DFT results

[PBEsol] ilmenite CdSnO3 in R-3: ΔHf = -1.51 eV per atom
[PBE] antifluorite K2PtCl6 in Fm-3m: ΔHf = -1.26 eV per atom [experimental value: formation enthalpy = -299.5 kcal/mol (298 K)]
[SevenNet-l3i5 (machine-learned potential)] monoclinic InGaAl2N4 in Pm: ΔHf = -0.78 eV per atom
[r2SCAN] SnGeSb4Se8, two-dimensional (2D) nanosheet (remark: doubtful: it includes the strain energy of another functional's geometry): ΔHf = -0.24 eV per atom
[PET-OMAD-S (machine-learned potential)] rhombohedral YLuAsBi in R3m: ΔHf = -1.09 eV per atom
[PBE] Pb2Si3Ge5 in I-4m2 (remark: doubtful: it includes the strain energy of another functional's geometry): ΔHf = 0.20 eV per atom
[PBEsol] Ta3WMo2 in Amm2: ΔHf = -0.09 eV per atom
[r2SCAN] hexagonal Ta2VN3 in P-6: ΔHf = -1.27 eV per atom